Simulation summary

Q: What does r²SCAN+rVV10 give for tetragonal BeS₂C₂N₂ (P-4m2, no. 115) (element: N)?
A: The field gradient Vzz at N is 0.84 10²¹ V/m², the asymmetry η of the gradient at N is 0.85, the quadrupole coupling of ¹⁴N is 0.416 MHz and the frequency of ¹⁴N's highest NQR line is 0.400 MHz.